| Crystal | System | Functional | Remark | Result |
|---|---|---|---|---|
| amorphous HfO₂ with 6.7×10¹⁴ OH/cm² | reaction O-H* + HfCp2Me2 → O-Hf(C5H5)2Me* + CH4 (HfCp2Me2 = bis(cyclopentadienyl)dimethylhafnium) at a full inhibitor layer of trimethoxy(propyl)silane (bound by Si(nPr)(OMe)3 + H* → SiC5H13O2* + CH4O; 2.5 per nm²), less one molecule per cell,, lateral cell area 1.19 nm², under 10 Pa of gas | transition-state theory on rev-vdW-DF2//r2SCAN+rVV10 | not checked against measurements; one patch of a glass that a learned potential made; with estimated vibrations | log10 of the net rate per site in s⁻¹, ignoring competing reactions (150 °C) -9.4; log10 of the net rate per site in s⁻¹, ignoring competing reactions (250 °C) -8.1; log10 of the net rate per site in s⁻¹, ignoring competing reactions (350 °C) -7.2 |
| polar o-HfO₂ with 6.25% of the cations replaced by Gd and 1.56% of the O sites left vacant as compensation | (001)-oriented film at 0% biaxial strain, single Hf₃₀Gd₂O₆₃ special quasirandom structure | DFT (LDA) | not checked against measurements; 4f levels left out | calculated band gap (counting any defect levels) 3.35 eV |